Computed values

The reaction O-SnBr3* + NH3 → O-SnBr2(NH2)* + HBr (co-reactant's ligand exchange; following O-H* + SnBr4 → O-SnBr3* + HBr; the grafted Sn is bonded to one O of the surface) on OH-terminated α-cristobalite SiO2(101) with 4.9 OH nm⁻² as single silanols (cell area 1.63 nm²) was studied in r²SCAN+rVV10, where its TS bond length of the new Sn-N bond equals 2.05 angstrom, its TS bond length of the new H-O bond equals 1.04 angstrom, its TS bond length of the new H-Br bond equals 1.61 angstrom, its saddle-point distance R(N···H) of the bond broken in the reaction equals 1.57 angstrom, its saddle-point distance R(O···H) of the bond broken in the reaction equals 1.33 angstrom and its saddle-point distance R(Sn···Br) of the bond broken in the reaction equals 4.29 angstrom.